CaPtIn₄ in #63
functional: DFT (r2SCAN)
electronic DOS at the Fermi energy: 0.30 per eV per atom